Computed values

CdTe₂Zn [P4̄m2]; r2SCAN with spin–orbit coupling; ni at 600 K 1.3e+14 cm^-3; ni at 900 K 1.2e+16 cm^-3